Calculated properties

Q: What does r²SCAN give for (111) cleavage of magnesium aluminate (MgAl2O4) (space group Fd-3m) (spinel structure, cut between atomic planes 0.58 Å apart, with Mg outermost on one side and Al on the other)?
A: The density of broken bonds is 17.7 per nm² and the longitudinal elastic stiffness along the plane's normal is 412 GPa.

Task: estimate the r²SCAN result for (110) cleavage of barium zirconate (BaZrO3) (space group Pm-3m) (cubic perovskite structure, a cut that shares one atomic plane's atoms between the two sides, with O outermost on both sides) (remark: this cut was chosen for its relaxed work, and a flat one may break fewer bonds).
Answer: density of broken bonds 32.0 per nm²

Q: What does r²SCAN give for (100) cleavage of beryllium telluride (BeTe) (space group F-43m) (cut between atomic planes 1.42 Å apart, with Be outermost on one side and Te on the other)?
A: The density of broken bonds is 12.5 per nm² and the longitudinal elastic stiffness along the plane's normal is 101 GPa.

Q: What does r²SCAN give for cleavage on the (111) plane of AlN (space group F-43m) (cut between atomic planes 1.89 Å apart, with Al outermost on one side and N on the other)?
A: The density of broken bonds is 12.1 per nm² and the longitudinal elastic stiffness along the plane's normal is 477 GPa.

Task: estimate the r²SCAN result for (001) cleavage of titanium disilicide (TiSi2) (space group Cmcm) (C49 structure, axes a < c < b, cut between atomic planes 1.78 Å apart, with Ti and Si outermost on both sides).
Answer: density of broken bonds 37.7 per nm² and longitudinal elastic stiffness along the plane's normal 327 GPa

Task: estimate the r²SCAN result for cleavage on the (111) plane of Cu3Au (space group Pm-3m) (L12 structure, cut between atomic planes 2.16 Å apart, with Cu and Au outermost on both sides).
Answer: density of broken bonds 49.7 per nm² and longitudinal elastic stiffness along the plane's normal 263 GPa